First-principles data

r²SCAN predicts that an In atom (bonded to 5 O; 3.88 Å from the defect) at an O vacancy (charge +2; the missing O was bonded to 2 Ga and 1 Zn; nearest metals Zn at 1.8 Å, Ga at 2.2 Å, Ga at 2.3 Å, Zn at 2.9 Å and Zn at 3.4 Å) in InGaZnO$_4$ in the amorphous phase (remark: such values missed their lab check, which had only other elements; a learned potential made the glass) has a QCC C_Q for In-115 of -153 MHz and an asymmetry parameter η of the electric field gradient tensor of 0.85.